compound & case & method & remark & result \\
\hline
bare (110)-oriented Cu & band of the symmetric Si-C stretch of CH3 bonded to Si (one mode per cell) at the reacting site after the step SiMe3(NMe2) → SiMe3* + NMe2*, in-plane cell area of 1.1 nm² & DFT-PBEsol & such values missed their lab check in r2SCAN+rVV10; the product may have lower forms & ν̃_harm 601 1/cm \\
Si diffusion along the Σ13 (510)[001] symmetric tilt grain boundary in bcc Mo & - & DFT-r2SCAN & this method missed its lab check; may depend on the cell's width & total activation energy for diffusion along [1$\bar{5}$0] 4.40 eV; activation energy in the easiest direction minus the bulk value -1.66 eV; lowest grain-boundary diffusion activation energy relative to bulk, including the segregation energy -2.72 eV \\
product complex of the gas-phase protolysis Ni(CH2CHCH2)Cp + HN(CH3)2 → Ni(N(CH3)2)Cp + CH3CHCH2 & S = 0 & PW6B95-D3(BJ)//ωB97X-D3(BJ) & not checked against measurements & enthalpy at 298 K with respect to the infinitely separated reactants 21.4 kJ mol⁻¹ \\
the reaction RuCl2(CO)3* → RuCl2(CO)2* + CO* on Ru/Si-terminated CsCl-type RuSi(110) precovered with 16.5 Ru per nm² & 0.97 nm² cell & harmonic transition-state theory on r2SCAN+rVV10//rev-vdW-DF2 & the same calculation in rev-vdW-DF2 missed its lab check on clean surfaces' barriers; the program warned about an electronic state; an adsorbed state may be short-lived; it may split as it lands; the surface itself rearranges; may be too fast, as any rise to the separated fragments isn't counted & lg(k$_{fwd}$/s⁻¹) at 200 °C 9.0; lg(k$_{fwd}$/s⁻¹) at 300 °C 9.6; lg(k$_{fwd}$/s⁻¹) at 400 °C 10.1 \\